{"compound": "α-quartz SiO2", "space_group": "P3221", "system": "Mg on Si's site next to N on O's site, charge -1, spin 1, about C1 symmetry, nucleus: O with 2 Si at 1.60 to 1.61 Å, 2.7 Å from the atom with the most spin", "method": "r2SCAN on HSE06 geometries", "C_Q(¹⁷O) [MHz]": -4.97, "integrated spin magnetization in the atom's Voronoi volume [electrons]": 0.025}
{"compound": "monoclinic HfO2", "system": "Ta interstitial defect, charge +2, spin 1/2, about C1 symmetry, nucleus: O with 1 Ta at 2.12 Å and 4 Hf at 2.13 to 2.44 Å, 2.12 Å from the atom with the most spin", "method": "DD-PBE0 on HSE06 geometries", "remark": "the sign means little, as η is near 1", "C_Q(¹⁷O) [MHz]": 2.00}
{"compound": "α-Al2O3", "system": "complex of a substitutional C impurity at the Al site and a missing Al atom, charge -1, spin 1/2, about C1 symmetry, nucleus: O with 4 Al at 1.86 to 2.05 Å, 2.32 Å from the atom with the most spin", "method": "r2SCAN on HSE06 geometries", "C_Q(¹⁷O) [MHz]": 2.96, "integrated spin magnetization in the atom's Voronoi volume [electrons]": 0.121}
{"compound": "HfSiO4", "space_group": "#141", "system": "complex of a missing O atom and a missing Si atom, charge -3, spin 1/2, about Cs symmetry, nucleus: O with 2 Hf at 1.92 to 1.98 Å, 4.51 Å from the atom with the most spin", "method": "r2SCAN on HSE06 geometries", "C_Q(¹⁷O) [MHz]": 1.59, "integrated spin magnetization in the atom's Voronoi volume [electrons]": 0.038}